Simulation summary

Crystal; Symmetry; System; Functional; Remark; Surface energy σ [J m-2]
Hf3ZrO; P-1; (001) surface; DFT (r2SCAN); -; 1.94
TiVGeC; P63mc; (10-10) surface; DFT (r2SCAN); -; 1.76
(103)-oriented Tb3Ni4Si4 surface; Immm, #71; nonmagnetic calculation; DFT (r2SCAN); -; 1.64
(11-3)-oriented Sr3Ta2O8 surface; C2/c, #15; -; DFT (r2SCAN); -; 0.66
(102)-oriented chalcopyrite BeGeAs2 surface; -; -; DFT (r2SCAN); -; 0.97
(110)-oriented wurtz-stannite Cu2HgSiS4 surface; -; -; DFT (r2SCAN); -; 0.26
Zn2InSbO6; R3; (0001) surface; DFT (r2SCAN); may be polar; 1.38
(110)-oriented Mg4TeSe2S surface; I-42m, #121; -; DFT (r2SCAN); -; 0.52
(311)-oriented TaVCo4 surface; F-43m, #216; -; DFT (r2SCAN); -; 2.74
(0001)-oriented Y2GeI2 surface; R-3m, #166; -; r2SCAN+D4; -; 0.08
Hf2ZnN; Cmcm; (021) surface; DFT (r2SCAN); -; 2.16
(001)-oriented Sr4Mn3O10 surface; Cmce, #64; -; r2SCAN+U; -; 1.00